First-principles data

rhombohedral CuN2P (R-3m) | r2SCANh | magnetic moment per atom 0.00 Bohr magnetons per atom
rhombohedral lithium thioantimonate(III) (R3c) | r2SCAN | magnetic moment per atom 0.00 Bohr magnetons per atom
rhombohedral NiO3Pt (R-3) | r2SCAN | magnetic moment per atom 0.00 Bohr magnetons per atom
orthorhombic bromine(V) fluoride (Pnma) | r2SCAN | magnetic moment per atom 0.00 Bohr magnetons per atom